Computed values

According to LAK on r²SCAN geometries, an O atom (bonded to 1 Ga and 2 Zn at 1.84 to 1.86 Å) in non-crystalline Ga-Zn oxide of metal composition Ga:Zn = 1:2 (no defects, quench #5) (remark: such values missed their lab check; a learned potential made the glass) has a ¹⁷O quadrupole coupling constant (C_Q) of 5.18 MHz.

At the HSE06 on r²SCAN geometries level, an O atom (bonded to 2 In and 2 Zn; 3.22 Å from the defect) at an O vacancy with one H 3.8 Å away (charge -1; as H on metal; the missing O was bonded to 1 Ga and 2 Zn; the metals nearest to the vacant site are In at 1.6 Å, In at 1.8 Å, Zn at 1.9 Å, Zn at 3.5 Å and In at 3.6 Å) in a-InGaZnO (In:Ga:Zn = 5:1:3) (remark: such values missed their lab check; a learned potential made the glass; it may ionize in a larger cell; metals trap two of the electrons, and in HSE06 such forms are almost never as stable as charge +1) shows a ¹⁷O quadrupole coupling constant (C_Q) of 3.31 MHz.

At the DFT-r2SCAN level, an O atom (bonded to 2 In and 1 Zn; 3.46 Å from the defect) at an O vacancy holding two H (charge 0; as two H on metals; the missing O was bonded to 2 In and 1 Ga; nearest metals In at 1.8 Å, In at 2.1 Å, Ga at 2.9 Å, In at 3.2 Å and In at 3.5 Å) in a-InGaZnO (In:Ga:Zn = 10:1:1) (remark: such values missed their lab check; a learned potential made the glass) shows a ¹⁷O quadrupole coupling constant (C_Q) of 4.22 MHz and an EFG tensor asymmetry of 0.14.

According to HSE06 on r²SCAN geometries, an O atom (bonded to 1 In and 3 Zn; 3.09 Å from the defect) at an O vacancy holding one H (charge -1; as H on metal; the missing O was bonded to 4 Zn; nearest metals Zn at 1.6 Å, Zn at 1.6 Å, Zn at 1.8 Å, Zn at 2.1 Å and Zn at 3.3 Å) in non-crystalline In-Zn oxide of metal composition In:Zn = 1:2 (remark: such values missed their lab check; a learned potential made the glass; it may ionize in a larger cell; metals trap two of the electrons, and in HSE06 such forms are almost never as stable as charge +1) has a ¹⁷O quadrupole coupling constant (C_Q) of 3.73 MHz.

According to r²SCAN with semicore states, an O atom (bonded to 3 Ga at 1.85 to 1.96 Å) in a-InGaZnO (In:Ga:Zn = 1:4:1) (no defects, quench #4) (remark: such values missed their lab check; a learned potential made the glass) has a ¹⁷O quadrupole coupling constant (C_Q) of 5.32 MHz.

At the HSE06 on r²SCAN geometries level, an O atom (neighbours In at 2.02 Å (which has 4 O), In at 2.09 Å (5 O), In at 2.12 Å (4 O); 3.28 Å from the defect) at interstitial H (charge -1; as H on metal; nearest metals In at 1.8 Å, In at 2.0 Å, Ga at 2.7 Å, In at 3.5 Å and In at 3.6 Å) in non-crystalline In-Ga oxide of metal composition In:Ga = 2:1 (remark: such values missed their lab check; a learned potential made the glass; usually not the lowest form at this charge; includes a lasting rearrangement of the glass) shows a ¹⁷O quadrupole coupling constant (C_Q) of 6.33 MHz and an EFG tensor asymmetry of 0.41.

At the LAK on r²SCAN geometries level, an O atom (bonded to 2 In and 2 Ga at 1.89 to 2.32 Å) in amorphous In-Ga oxide (In:Ga = 1:2) (defect-free, quenched sample 6) (remark: such values missed their lab check; a learned potential made the glass) shows a ¹⁷O quadrupole coupling constant (C_Q) of -2.86 MHz.

At the HSE06 on r²SCAN geometries level, an O atom (bonded to 1 In and 3 Zn; 3.77 Å from the defect) at interstitial H (charge -1; as a hydroxyl; nearest metals In at 2.4 Å, In at 2.5 Å, Zn at 2.6 Å, Zn at 2.8 Å and In at 3.0 Å) in amorphous In-Zn oxide (In:Zn = 1:3) (remark: such values missed their lab check; a learned potential made the glass; it may ionize in a larger cell; metals trap two of the electrons, and in HSE06 such forms are almost never as stable as charge +1) shows a ¹⁷O quadrupole coupling constant (C_Q) of -3.81 MHz.

According to r²SCAN with semicore states, an O atom (bonded to 2 In and 2 Ga at 1.91 to 2.24 Å) in non-crystalline In-Ga oxide of metal composition In:Ga = 3:1 (no defects, quench #5) (remark: such values missed their lab check; a learned potential made the glass) has a ¹⁷O quadrupole coupling constant (C_Q) of -3.18 MHz.

According to LAK on r²SCAN geometries, an O atom (bonded to 2 In, 1 Ga and 1 Zn at 1.87 to 2.50 Å) in a-InGaZnO (In:Ga:Zn = 1:2:1) (no defects, quench #6) (remark: such values missed their lab check; a learned potential made the glass; the sign means little, as η is near 1) has a ¹⁷O quadrupole coupling constant (C_Q) of -2.38 MHz.

According to DFT-r2SCAN, an O atom (bonded to 1 In and 3 Zn; 2.60 Å from the defect) at interstitial H (charge -1; as H on metal; nearest metals Zn at 2.0 Å, In at 2.0 Å, Zn at 2.0 Å, Zn at 2.3 Å and Zn at 3.1 Å) in non-crystalline In-Zn oxide of metal composition In:Zn = 2:1 (remark: such values missed their lab check; a learned potential made the glass; it may ionize in a larger cell; usually not the lowest form at this charge) has a ¹⁷O quadrupole coupling constant (C_Q) of 2.70 MHz and an EFG tensor asymmetry of 0.28.

At the r²SCAN with semicore states level, an O atom (bonded to 2 Ga and 1 Zn at 1.85 to 2.02 Å) in amorphous Ga-Zn oxide (Ga:Zn = 2:1) (defect-free, quenched sample 6) (remark: such values missed their lab check; a learned potential made the glass) shows a ¹⁷O quadrupole coupling constant (C_Q) of 5.31 MHz.

At the DFT-r2SCAN level, an O atom (bonded to 3 In and 1 Zn; 3.53 Å from the defect) at interstitial H (charge -1; as H on metal; nearest metals Zn at 1.6 Å, In at 1.9 Å, Ga at 2.8 Å, In at 2.9 Å and Ga at 3.0 Å) in a-InGaZnO (In:Ga:Zn = 4:1:1) (remark: such values missed their lab check; a learned potential made the glass; usually not the lowest form at this charge; includes a lasting rearrangement of the glass) shows a ¹⁷O quadrupole coupling constant (C_Q) of -2.17 MHz and an EFG tensor asymmetry of 0.28.

According to r²SCAN with semicore states, an O atom (bonded to 3 In and 1 Ga at 2.01 to 2.27 Å) in amorphous In-Ga oxide (In:Ga = 1:5) (defect-free, quenched sample 8) (remark: such values missed their lab check; a learned potential made the glass) has a ¹⁷O quadrupole coupling constant (C_Q) of 2.82 MHz.

According to r²SCAN with semicore states, an O atom (bonded to 3 Ga at 1.84 to 1.99 Å) in non-crystalline Ga-Zn oxide of metal composition Ga:Zn = 5:1 (no defects, quench #7) (remark: such values missed their lab check; a learned potential made the glass) has a ¹⁷O quadrupole coupling constant (C_Q) of 5.20 MHz.

At the LAK on r²SCAN geometries level, an O atom (bonded to 2 In, 1 Ga and 1 Zn; 3.90 Å from the defect) at an O vacancy holding two H (charge +2; as one H on metal and a hydroxyl; the missing O was bonded to 2 In and 1 Zn; nearest metals In at 1.8 Å, Zn at 2.5 Å, Zn at 2.7 Å, In at 2.8 Å and Zn at 3.2 Å) in amorphous In-Ga-Zn oxide (In:Ga:Zn = 2:1:2) (remark: such values missed their lab check; a learned potential made the glass; the structure isn't a minimum in HSE06; includes a lasting rearrangement of the glass) shows a ¹⁷O quadrupole coupling constant (C_Q) of -1.37 MHz.